Calculated properties

crystal	symmetry	functional	ΔE_mix vs. Pm-3 Ti6PdSb and Pm-3 Hf6PdSb [meV/atom]
Hf2Ti4PdSb	Pm	RPA@r²SCAN	8.724